First-principles data

Task: estimate the PBEsol result for AgLi₂IrH₆ [P-3m1, trigonal] (-0.5% biaxial strain parallel to (0001)).
Answer: strain energy per atom 0.180 meV/atom and average in-plane normal stress (+ tensile, − compressive) -0.401 GPa

Q: What does r²SCAN give for Ta₂CoIrGe₂ [Pmc2₁, orthorhombic] (+2.4% biaxial strain parallel to (100))?
A: The strain energy per atom is 16.49 meV/atom and the average in-plane normal stress (+ tensile, − compressive) is 7.198 GPa.

Task: estimate the MACE-MPA-0 (machine-learned potential) result for ZnSnBi2 [Pmmn] (+1% uniaxial strain along [001]).
Answer: strain energy per atom 0.216 meV/atom and tension-positive uniaxial stress 0.253 GPa

Task: estimate the EAM (force field) result for Co₂PtNi₃ [P3m1, trigonal] (-1.2% biaxial strain parallel to (0001)).
Answer: strain energy per atom 3.617 meV/atom and average in-plane normal stress (+ tensile, − compressive) -4.287 GPa

Task: estimate the PET-OMAD-S (machine-learned potential) result for Ni3AlZn2Ga [C2/m] (-2.4% biaxial strain in the (010) plane).
Answer: strain energy per atom 13.68 meV/atom and average in-plane normal stress (+ tensile, − compressive) -7.478 GPa

Q: What does PET-OMat-S (machine-learned potential) give for anticotunnite Mg₂Si (uniaxially strained by -1.6% along [001])?
A: The strain energy per atom is 1.507 meV/atom and the tension-positive uniaxial stress is -1.584 GPa.

Task: estimate the CHGNet 0.3.0 (machine-learned potential) result for LaCrO3 [R-3c] (+3% biaxial strain in the (10-10) plane).
Answer: strain energy per atom 7.494 meV/atom and average in-plane normal stress (+ tensile, − compressive) 4.551 GPa

Task: estimate the EAM (force field) result for NiAg4Al5 [P3m1] (-3% biaxial strain in the (0001) plane) (remark: doubtful: it relaxed to a cell whose proportions differ from the given one's by over 8%).
Answer: strain energy per atom 20.00 meV/atom and average in-plane normal stress (+ tensile, − compressive) -6.931 GPa